Sc3AlN4 in P-43m, neutral N vacancy, 32-atom cell, from the pure elements; r2SCAN meta-GGA; ΔEf: 4.40 eV
NaAuPb in Fmmm; optB88-vdW (remark: doubtful: it includes the strain energy of another functional's geometry); formation energy: -0.18 eV per atom
(112̄0) ZnCd₂SeTe₂ surface in P3m1, 4.4 Å thick film; DFT (PBEsol); avg. NN distance rNN: 2.573 Å; extent of the slab's atomic coordinates along the surface normal: 2.993 Å; smallest interatomic separation: 2.557 Å
rock-salt MnO in Fm-3m, (001) surface, 8.7 Å film; DFT (PBEsol) (remark: not the ground state); density of states N(E) averaged over approximately EF ± 0.2 eV: 0.359 states/eV per atom; electron spin polarization in an energy window around EF: 25.80 %; maximum site-projected spin moment: 4.277 Bohr magnetons
(111) CaF2-type cobalt disilicide surface, 9.2 Å thick film; RPBE; density of states N(E) averaged over approximately EF ± 0.2 eV: 0.693 states/eV per atom
ThTc2Si2 in I4/mmm, Sn substituting for Si, under +1.6% of biaxial strain in the (001) plane (on the ordered crystal's own axes), 1 in 10; DFT (PBEsol); ΔE_sub: 1.69 eV
LuScO3 in P3m1, (11-20) surface, 3.4 Å film; DFT-LDA; EA: 2.33 eV
MoSeTe in P3m1, Nb incorporated on the Mo sublattice (site 2 of 4), 8.33% Nb doping; rev-vdW-DF2; unit-cell parameter a: 3.434 Å; cell parameter along the c axis: 26.80 Å; avg. dopant–NN distance (6 neighbors): 2.603 Å; relative variation of the volume per atom: 0.080 %